Simulation summary

Calculations on NbTaO2N2 in C2/m with HSE06 yield a calculated energy gap of 3.05 eV. Calculations on UCu2K2S4 in C2/m with r²SCAN shifted to the HSE06 gap yield a calculated absorption onset relative to the band gap of 0.41 eV, an E_onset (direct absorption, α = 10/μm) of 2.60 eV, a linear absorption coefficient (direct transitions, 589 nm) of 0.00 per μm and a limiting efficiency of a 0.5-micrometre-thick solar cell based on the direct absorption spectrum of 11.2 %. Calculations on Al9Ni2Sr in I41/amd with r2SCAN yield a n(Ni 3d) per atom summed over filled states of 8.9, a centre of gravity of the occupied Ni 3d states with respect to the Fermi energy of -2.69 eV, a n(Al 3p) per atom summed over filled states of 2.3 and a centre of gravity of the occupied Al 3p states with respect to the Fermi energy of -4.22 eV. With r²SCAN+U, we obtain for Ta2Mn2Ba6Na2O17 in P-3m1 a Bader volume averaged over Na sites of 7.3 Å³, a Bader volume averaged over Ba sites of 23.3 Å³, a Bader volume averaged over Mn sites of 7.6 Å³, a Bader volume averaged over Ta sites of 8.9 Å³ and a Bader volume averaged over O sites of 14.7 Å³. Calculations on Pd5SrAs2 in Immm with r2SCAN yield an E_f of -0.62 eV atom⁻¹. Calculations on MnNa2Se2 in Ibam with r²SCAN+rVV10 yield a hull distance of 0.0 meV atom⁻¹, a cohesive energy Ec of 3.40 eV atom⁻¹ and a density of 3.66 g/cm3. Calculations on SnFeLa4 in Immm with r2SCAN yield an average iron spin moment with its induced spin polarisation included of 1.53 μB. Calculations on Al2Cu5Mg in P4/mmm with r2SCAN yield a shear modulus of 55.3 GPa, an elastic modulus of 144 GPa, a negative ratio of transverse to axial strain of 0.30, a density of 6.35 g/cm3, a K of 123 GPa and a universal anisotropy index (5G_V/GR + KV/KR − 6) of 4.0.